First-principles data

crystal	space group	system	theory	result
Ga2AlIn3P3As3	Cm	-	PET-OMAD-S (machine-learned potential)	mean atomic volume 24.1 Å3/atom
In2AlAs2Sb	Imm2	(100) surface, 8.7 Å film	DFT (PBE)	ionisation energy 4.86 eV